{"compound": "cubic TaAlBa2O6", "space_group": "#225", "method": "DD-r²SCANH", "calculated bandgap energy [eV]": 6.1}
{"compound": "hexagonal Al3PtY3Si2", "space_group": "#189", "method": "hybrid DFT (HSE06)", "lowest optical phonon frequency at Γ (imaginary shown as negative) [cm-1]": 110.5}
{"compound": "rock-salt NbC", "space_group": "Fm-3m", "system": "+0.75% uniaxial strain along [111]", "method": "DFT-PBEsol", "DOS near E_F (about ±0.2 eV) [states/eV per atom]": 0.361, "average Fermi velocity [10⁵ m/s]": 8.134, "energy relative to the unstrained structure [meV/atom]": 0.792, "uniaxial stress (tension positive) [GPa]": 3.222}
{"compound": "orthorhombic Ta2O5", "space_group": "#65", "system": "at p = 9 GPa", "method": "optPBE-vdW", "lowest optical phonon frequency at Γ (imaginary shown as negative) [cm-1]": -37.53}